Simulation summary

When Li3SbNi2O6 in C2/m, No. 12 (C2/m order with 56% unlike pairs) is calculated with LDA+U (remark: doubtful: it includes the strain energy of another functional's geometry), the configurational energy relative to the ordered C2/m structure containing 67% unlike pairs is 42.70 meV atom⁻¹.
We ran hybrid DFT (HSE06) on Zr2TiSnS8 in C2/c (remark: doubtful: it includes the strain energy of another functional's geometry) and found that its configurational energy relative to the ordered C2/m structure containing 67% unlike pairs is -4.956 meV atom⁻¹.